Simulation summary

When a neutral strontium-site vacancy (12-fold site) in YSrO in No. 2 (36-atom cell, from the pure elements) is calculated with SevenNet-0 (machine-learned potential), the E_form is 0.37 eV. When the (101) face of Sn2Ni4Sr in No. 140 (13.7 Å film) is calculated with DFT (PBEsol), the γ_surf is 1.32 J/m^2.